DFT results

* 2H-MoTe2 (P63/mmc) substitutionally doped with rhenium to 5.4×10²⁰ cm⁻³ (4.17% of the molybdenum sites), bulk layered crystal, periodic array of neutral dopants, at the undoped r2SCAN+rVV10 lattice, site symmetry mm2, no spin-orbit coupling: TASK on r2SCAN+rVV10 geometries (remark: not checked against measurements; another form is close in energy, and other methods may prefer it) fraction of the conduction band edge state on rhenium 5.8 %, CBM spin splitting (minority − majority) 0.024 eV